Simulation summary

Formula & Space group & System & Theory & Strain energy E$_{s}$ [meV atom⁻¹] & Axial stress under uniaxial loading (tensile positive) [GPa] \\
\hline
rhombohedral GaCuSTe & R3m & +1% uniaxial strain along [0001] & GGA-PBEsol & 0.659 & 1.021 \\